formula  space group  system  method  remark  result
isolated Cu adatom at an Mg-alloyed B-type step edge on Cu(111) (Mg in alternate edge sites)  -  -  r²SCAN+rVV10  this method missed its lab check on barriers; the adatom is metastable, as it's lower once it enters or rearranges the surface; the added element's arrangement is assumed  hopping barrier on the upper terrace 0.071 eV; hopping barrier along the step's foot 0.440 eV; barrier for descending the step by a hop, from its upper edge 0.700 eV; Ehrlich-Schwoebel barrier by a hop (descent saddle less terrace saddle) 0.450 eV; barrier for descending the step by exchange, from its upper edge 0.178 eV; Ehrlich-Schwoebel barrier by exchange (descent saddle less terrace saddle) -0.071 eV
tetragonal (P42/nmc) Hf0.5Zr0.5O2 with La on 12.5% of the cation sites and compensating vacancies on 3.12% of the O sites  -  clamped to the polar phase's (111) plane at +2% biaxial strain, in its own lowest orientation, one quasi-random Hf14Zr14La4O62 cell  r²SCAN+rVV10  the tetragonal cell is distorted, and is tetragonal only on average  density 7.844 g/cm³; effective polar phonon frequency 225 cm-1
monoclinic P21/c Hf₀.₅Zr₀.₅O₂ with 6.25% cation-site Ba doping and 3.12% of O sites vacant for charge compensation  -  epitaxially strained to the (111) plane of the polar phase at -2% biaxial strain, in its own lowest-energy orientation, single Hf₁₅Zr₁₅Ba₂O₆₂ SQS  r2SCAN meta-GGA  not checked against measurements  shortest edge of the pseudocubic cell 5.136 Å; middle edge of the pseudocubic cell 5.153 Å; longest edge of the pseudocubic cell 5.392 Å
isolated slab with 6 metal-atom layers built from bulk ferroelectric Pca21 Hf₀.₅Zr₀.₅O₂ in the (101) orientation  -  polarization along the c axis, alternating Hf/Zr layers, OH⁻ added to the positive side and H⁺ to the negative side, 1 of each per 37 Å² surface cell  LDA on r²SCAN+rVV10 geometries  not checked against measurements; sensitive to the arrangement of H  vacuum level at the polarization's positive face minus that at its negative face -0.02 eV
SiH₂Cl coadsorbed with a pre-existing acetylacetonate adlayer (1.9 acac per nm²) on a Ni/Si-terminated NiSi(111) slab  -  1.54 nm² cell, acac: acetylacetonate  optB88-vdW//rev-vdW-DF2  the same calculation in rev-vdW-DF2 missed its lab check on clean surfaces; the clean surface's cell may differ in width  change in adsorption energy from the clean surface (positive if weaker) 0.25 eV
interstitial chlorine in amorphous indium gallium zinc oxide (In:Ga:Zn = 1:1:4)  -  electron chemical potential at the CBM, ½Cl₂ as the reservoir  r2SCAN meta-GGA  a learned potential made the glass; not checked against measurements  standard deviation over sites of the formation energy (charge -1) 0.29 eV
gas-phase reaction Si(NHiPr)(NMe2)3 → Si(NH2)(NMe2)3 + propene  -  -  r²SCAN-D4//PBE0-D3(BJ)  not checked against measurements  reaction enthalpy at 298 K 71.7 kJ/mol
zinc blende aluminum phosphide  F-43m, #216  -  r2SCAN meta-GGA  -  on-site force constant of Al (in any direction) 11.3 eV/Å²
HBr adsorbed on Si-terminated C54-TiSi2(111) precovered with 8.8 Br per nm²  -  1.36 nm² cell  rev-vdW-DF2  the surface itself rearranges; an adsorbed state may be short-lived; the layer has a lower arrangement that the search missed; the search may have missed a lower arrangement of the layer; may include a further rebuilding of the surface; the layer is metastable  net Bader charge on the adsorbate -0.03 e; work function change on adsorption 0.18 eV; highest harmonic wavenumber of the adsorbate 2312 cm-1
clean GaN(11-20)  -  reaction Sc (adatom) + Ga (top layer) → Sc (top layer) + Ga (adatom) (incorporation of an adatom), 1.14 nm² cell  rev-vdW-DF2//r²SCAN+rVV10  not checked against measurements; includes a rearrangement of the surface  incorporation energy (negative if favourable) -2.07 eV
amorphous In-Zn oxide (In:Zn = 1:3)  -  O atom (bonded to 2 In and 2 Zn at 1.95 to 2.25 Å), defect-free, quenched sample 1  HSE06 on r²SCAN geometries  such values missed their lab check; a learned potential made the glass  quadrupole coupling C_Q of ¹⁷O 3.80 MHz
otherwise H-terminated 4H-SiC(000-1) with bilayer steps  -  reaction Cl* + H* → HCl(g) (recombinative desorption) at an atom of a step's edge and a top atom bonded to it (Si-Cl and C-H), A = 2.62 nm² per surface cell  r²SCAN+rVV10  not checked against measurements  reaction energy (to the separated products) 3.96 eV; reaction energy (to the adsorbed products, before desorption) 3.61 eV; desorption energy of the gaseous product 0.35 eV
a-HfO₂ with a surface OH coverage of 6.7 per nm²  -  dichlorobis(cyclopentadienyl)hafnium adsorbed on a full inhibitor layer of butanethiol (bound by BuSH + OH* → C4H9S* + H2O; 3.3 per nm²), less one molecule per cell,, A = 1.19 nm² per cell  ωB97M-V//r²SCAN+rVV10  not checked against measurements; one patch of a glass that a learned potential made  molecular adsorption energy (negative if bound) -0.95 eV
InAl7N8  Cm  Mg on In's site, an ordered alloy  DD-RSH-CAM  this method missed its lab check on levels  zero phonon line (electron capture at charge 0) 3.98 eV; relaxation energy (electron capture at charge 0) 0.92 eV; mean phonon energy (electron capture at charge 0) 72 meV; lower bound on the Huang Rhys factor (electron capture at charge 0) 12.8; classical barrier to nonradiative capture (electron capture at charge 0) 2.55 eV; emission peak if radiative (electron capture at charge 0) 3.06 eV
the gas-phase dissociative electron attachment e⁻ + CHClI2 → CHI2 + Cl⁻  -  -  B2GP-PLYP-D3(BJ)//ωB97X-D3(BJ)  not checked against measurements  thermochemical threshold energy at 0 K -0.45 eV
bixbyite In2O3  Ia-3  Cu on In's site, S6-symmetric In site, charge +2, no free-carrier scattering, 1e20 defects/cm³  PBEsol (partly with r²SCAN force constants) + T-matrix and Boltzmann transport  the same calculation in r2SCAN missed its lab check on dopants that give free carriers; the defect's scattering is probably a little low; sensitive to a small gap between the defect's levels  lattice thermal conductivity at 200 K 18.6 W/(m K); lattice thermal conductivity at 400 K 8.55 W/(m K); lattice thermal conductivity at 600 K 5.80 W/(m K)
amorphous InGaZnO4 (cooled at 3 K/ps)  -  O atom (neighbours Ga at 1.98 Å (which has 5 O), In at 2.16 Å (4 O), In at 2.22 Å (6 O), In at 2.32 Å (6 O)), defect-free, quenched sample 2, rearranged to a lower form, 1 eV broadening, energy scale calibrated to ZnO's measured peak  r²SCAN with a full core hole  not checked against measurements; a learned potential made the glass  peak cross-section of the O K-edge absorption (1st of 3 peaks) 0.91 Mb; peak cross-section of the O K-edge absorption (2nd of 3 peaks) 0.85 Mb; peak cross-section of the O K-edge absorption (3rd of 3 peaks) 1.06 Mb
pristine RuAl(110)  -  C atom (bonded to H, O and 2 C) of intact adsorbed AlMe2(OiPr), coverage 1.00 × 10¹⁴ cm⁻²  RPBE ΔSCF on r²SCAN+rVV10 geometries  not checked against measurements; at best metastable, as a reacted form is lower  core-level C 1s binding-energy shift (relative to C bonded to H, O and 2 C in gaseous AlMe2(OiPr), after adding the adsorbate-free surface's work function) -0.63 eV
monoclinic zirconia  -  Ru(Zr) defect, total spin moment of 2 μB in the 0 charge state and 1 μB in the -1 charge state  DD-r²SCAN  such values missed their lab check  emission width at 0 K (electron capture at charge 0) 0.55 eV
a-In–Ga–Zn–O with cation ratio In:Ga:Zn = 2:1:1  -  O atom (bonded to 3 In; to 4 In without the defect; 3.77 Å from the defect) at an O vacancy holding one H (charge -1; as H on metal; the missing O was bonded to 3 In and 1 Ga; nearest metals In at 1.8 Å, In at 2.4 Å, Ga at 2.6 Å, In at 3.5 Å and In at 3.6 Å)  LAK on r²SCAN geometries  such values missed their lab check; a learned potential made the glass; it may ionize in a larger cell; metals trap two of the electrons, and in HSE06 such forms are almost never as stable as charge +1; includes a lasting rearrangement of the glass  quadrupole coupling C_Q of ¹⁷O 3.04 MHz
reaction LaF₃(g) → LaF₂(g) + F(g)  -  -  B2GP-PLYP-D3(BJ)//ωB97X-D3(BJ)  not checked against measurements  bond dissociation energy at 0 K 6.61 eV
gaseous AlH2(OH)⁻  -  doublet, anion of: dihydrido(hydroxo)aluminium  ωB97X-D3(BJ)  the ion is at best metastable  highest Hirshfeld spin population on one lone H on the central Al 0.06; Hirshfeld spin population on the hydroxo ligand 0.07
Mo at the (10-12)[1-210] symmetric tilt grain boundary in hcp Ru  -  1.46 solute atoms per nm²  r2SCAN meta-GGA  this method missed its lab check  segregation energy from its most stable site in bulk Ru (negative if bound) (most stable site) -0.26 eV
w-GaN:Sc with Sc at 25% of cation sites  -  (0001)-oriented film at +3% biaxial strain, single Ga₃₆Sc₁₂N₄₈ special quasirandom structure  DFT-LDA  not checked against measurements  lattice constant a 3.336 Å; lattice constant c 4.998 Å
the gas-phase dissociative electron attachment e⁻ + GeCl2(OiPr) → GeCl(OiPr)⁻ + Cl  -  -  PBE0-D3(BJ)//ωB97X-D3(BJ)  not checked against measurements  thermochemical threshold energy at 0 K 1.10 eV
iridium  Fm-3m, #225  bound vacancy–phosphorus pair, equilibrium vacancies, 1 bar P2, compound formation excluded  r2SCAN meta-GGA  not checked against measurements  log10 of the solubility in P atoms per host atom (100 °C) -7.5; log10 of the solubility in P atoms per host atom (400 °C) -5.5; log10 of the solubility in P atoms per host atom (800 °C) -4.5
gas-phase dissociative electron attachment e⁻ + SiH2(NEt2) → SiH(NEt2) + H⁻  -  -  CCSD(T)//ωB97X-D3(BJ)  not checked against measurements  thermochemical threshold energy at 0 K 1.37 eV
Al3Zr (zirconium trialuminide)  I4/mmm  chlorine-on-aluminum substitution, Al sublattice 4d, Strukturbericht D0_23  RPBE  not checked against measurements  formation energy relative to that of Cl's most stable site (extreme Al-rich limit, where a native defect costs no energy) 2.11 eV; formation energy relative to that of Cl's most stable site (extreme Zr-rich limit, where a native defect costs no energy) 0.07 eV; formation energy relative to that of Cl's most stable site (chemical potentials midway between their two extremes) 0.48 eV
gaseous Al(CH3O)(CH3)2  -  -  PBE0-D3(BJ)  -  Al-C distance (centre to ligand) 1.952 Å; Al-O distance (centre to ligand) 1.697 Å; intrinsic atomic orbital charge on the central Al 1.27 e; Bader charge on the central Al 2.36 e
V_O–N complex near the a-SiO₂/a-InGaZnO₄ interface  -  0.8 Å into the a-InGaZnO₄ from interface 1  r2SCAN meta-GGA  one site in one model; the glass itself may hold the carrier; includes a wider rearrangement of the stack; the same calculation in HSE06 missed its lab check  transition level above valence band of amorphous InGaZnO4 (+3/0) 1.10 eV
c-silicon  -  (N(Si)–V(Si)) defect complex, charge-state-specific ground-state geometry  HSE06 hybrid DFT  -  change in formation energy at a hydrostatic volume change of -1.5% (charge 0) -329 meV; change in formation energy at a hydrostatic volume change of +1.5% (charge 0) 297 meV; change in formation energy at -2% biaxial strain in the (001) plane in the most favourable orientation (charge 0) -822 meV; change in formation energy at +2% biaxial strain in the (001) plane in the most favourable orientation (charge 0) 352 meV; change in formation energy at -1% strain under uniaxial stress along [110] in the most favourable orientation (charge 0) -334 meV; change in formation energy at +1% strain under uniaxial stress along [110] in the most favourable orientation (charge 0) 10 meV
NH₃/porous h-BN (one molecule, free-standing monolayer, one six-atom ring removed, one H on each of the 6 pore-edge atoms)  -  -  rev-vdW-DF2 on r²SCAN+rVV10 geometries  r2SCAN+rVV10 missed its lab check on the few such cases measured; the molecule can also react with the sheet  adsorption energy (in its physisorption well, negative if bound) -0.216 eV